DFT results

Formula & Case & Theory & Remark & Bulk-referenced electron affinity (average of the two surfaces) [eV] \\
\hline
a free-standing (010) film of 6 cation layers cut from polar orthorhombic (Pca21) Hf0.5Zr0.5O2 & polar axis c, Hf and Zr in alternate planes, at -1.5% biaxial strain, bare & HSE06 on r²SCAN+rVV10 geometries & not checked against measurements; the k-mesh can miss a band edge & 2.60 \\
a free-standing (111) film of 4 cation layers cut from monoclinic (P21/c) HfO2 & bare & one-shot HSE06 on r²SCAN+rVV10 orbitals and geometries & not checked against measurements; the k-mesh can miss a band edge & 2.36 \\
slab model of the orthorhombic Pca21 ZrO$_{2}$ (100) surface (free-standing, 6 cation layers) & polar axis along c, 2 O replaced by NH on each surface per 26 Å² cell & HSE06 on r²SCAN+rVV10 geometries & not checked against measurements; sensitive to the arrangement of H; the k-mesh can miss a band edge & 1.08 \\